formula  space group  case  functional  remark  result
Hf2Zr2Si3Ge  Pm  biaxial ε∥ = -1.2%, (001) plane  DFT-PBEsol  -  longest distance from Zr to its first shell of neighbours 2.971 Å; strain normal to the (001) plane 1.145 %
GaAlN2  P4/mmm  biaxial ε∥ = +1.6%, (001) plane  DFT (LDA)  -  calculated band gap 0.86 eV
SrGeN2  P4/nmm  -  optB88-vdW  doubtful  density of states within about 0.2 eV of the Fermi level 0.169 states/eV per atom
Ga5Al3S8  P3m1  -  DFT-r2SCAN  -  mean electron effective mass 0.69 electron masses
NbMo  Pm-3m  -  DFT (LDA)  -  volume 16.0 Å³ per atom
Co2PdPt  P21/m  -  DFT-r2SCAN  -  density of states within about 0.2 eV of the Fermi level 0.898 states/eV per atom; spin polarisation near the Fermi level -70.02 %; largest spin moment on one atom 2.068 μB
Hf2Ta3C5  R-3m  -  PET-OMat-S (machine-learned potential)  -  shear modulus (Hill average) 186.6 GPa; Young's modulus (Hill average) 456.8 GPa
Zn2SeS  P3m1  +2% uniaxial strain parallel to [11-20]  DFT-PBEsol  -  energy relative to the unstrained cell 2.124 meV/atom; uniaxial stress, positive in tension 1.629 GPa
ZrCr2N3  Immm  -  DFT-PBE  -  density 6.493 g/cm³; mean distance to the nearest neighbour 2.091 Å; lattice constant a 3.083 Å; lattice constant b 4.355 Å; lattice constant c 9.038 Å; mean distance from the Cr site to its 6 nearest neighbours 2.134 Å
BaAl2ZrO6  R32  pressurized to 4 GPa  DFT-PBE  -  calculated smallest direct gap 3.119 eV
SnSiO4  Cmmm  +2.4% (010) biaxial strain, out-of-plane dimension fixed  rigid-ion Morse (force field)  -  energy relative to the unstrained cell 24.45 meV/atom; mean in-plane stress, positive in tension 15.22 GPa
Ga3PAs2  P3m1  in the unit cell of In3PAs2  PET-MAD-S 1.6 (machine-learned potential)  -  shear modulus (Hill average) 31.89 GPa; Young's modulus (Hill average) 66.97 GPa; elastic constant C11 68.81 GPa; elastic constant C12 4.15 GPa; elastic constant C13 1.44 GPa; elastic constant C33 71.55 GPa
Sr2SnTiO6  P4/mmm  -  MACE-MPA-0 (machine-learned potential)  -  volume 13.0 Å³ per atom
Br2Cl3F3  Cm  -3.6% uniaxial strain parallel to [010]  PET-MAD-S 1.6+D3(BJ) (machine-learned potential)  -  energy relative to the unstrained cell 1.711 meV/atom; uniaxial stress, positive in tension -0.759 GPa
GeBiSbSe4  R3m  -  PBE+D3(BJ)  -  density of states within about 0.2 eV of the Fermi level 0.391 states/eV per atom
GeSi2O6  C2  -2.4% uniaxial strain parallel to [001]  DFT-PBEsol  doubtful  hole mass (harmonic mean over directions) 3.208 m_e